Calculated properties

IrWO4 (I41md); PBEsol (remark: doubtful: the cell and its end members may not have kept one structure); energy of mixing from IrO2 and WO2 in the P42/mnm structure 31.83 meV/atom